DFT results

Crystal, Space group, Case, Functional, Distance from Ag to its nearest atom (at the core) [Å], Löwdin charge of Ag (at the core) [e], Distance of its best site from the core's centre [Å], Excess Voronoi volume of its best site in the clean core [%]
cubic niobium, #229, "silver replacing niobium at the 71-degree mixed (1/2)⟨111⟩ dislocation, b = 1/2⟨111⟩, ξ ∥ ⟨111⟩, (110) glide plane, defect repeated periodically every 8.5 Å along the line", DFT (PBEsol), 2.64, 0.62, 1.5, -4.1